DFT results

Within PBE, TaNbV3Mn in R3m, No. 160 is found to have an a of 5.043 Å, a lattice constant c of 12.00 Å, a crystallographic density Dx of 9.081 g/cm3 and a mean NN distance of 2.610 Å.
HfWO5 in Pmm2 (at 8 GPa) was studied in r2SCAN, where its a equals 3.807 Å, its cell parameter along the b axis equals 13.01 Å, its lattice constant c equals 3.821 Å, its crystallographic density Dx equals 7.762 g/cm3, its mean NN distance equals 1.871 Å and its average distance from the Hf site to its 5 nearest neighbors equals 1.995 Å.